We ran transition-state theory on r2SCAN+rVV10 on Cu/Ru(0001) (single adatom, 3% biaxial tensile strain) (remark: not checked against measurements; only a scale, as the barrier is under 3 kT) and found that its surface-diffusion hop rate per path, lowest-barrier direction, 400 °C is 1.5e+11 s⁻¹.
When Mo/Cu(110) (single adatom, 3% biaxial tensile strain) is calculated with transition-state theory on r2SCAN+rVV10 (remark: not checked against measurements; the adatom is metastable, as it's lower once it enters or rearranges the surface), the surface-diffusion hop rate per path, lowest-barrier direction, 25 °C is 5.5e+09 s⁻¹, the surface-diffusion hop rate per path, lowest-barrier direction, 100 °C is 1.7e+10 s⁻¹ and the surface-diffusion hop rate per path, lowest-barrier direction, 250 °C is 6.1e+10 s⁻¹.